Calculated properties

According to PBEsol on r²SCAN+rVV10 geometries, an unsupported (0001) nanosheet of 7 cation layers taken from the wurtzite polymorph of GaN (P6_3mc) (p(2×2), +P face capped with 3 OH⁻ and −P face with 3 H⁺, 1 Y on Ga sites per 35 Å², dopants in the top cation layer of the +P face) (remark: not checked against measurements; sensitive to the arrangement of H) has a change in E_vac(positive polar face) − E_vac(negative polar face) due to doping of 0.01 eV.